Computed values

We ran RPBE on the point defect Co_Al in Al3Zr (zirconium trialuminide) in #139 (Wyckoff position 4e (Al), D0_23 phase) (remark: not checked against measurements) and found that its defect formation energy relative to the lowest-energy Co site at the Al-rich limit where a native defect becomes spontaneous is 1.30 eV, its defect formation energy relative to the lowest-energy Co site at the Zr-rich limit where a native defect becomes spontaneous is 0.37 eV and its formation energy above that of the most favorable Co site, for chemical potentials at the middle of their allowed range is 0.37 eV.